{"formula": "film of HfO2 on SiO2-covered Si(110)", "case": "O atom (bonded to 2 Si at 1.61 Å with an angle of 132°; 2.6 Å into the amorphous SiO2 from the Si/SiO2 interface at the channel's lower face) in a stack", "xc": "HSE06", "remark": "one small model of the interface", "IAO partial charge on O in the ground state [e]": -0.92}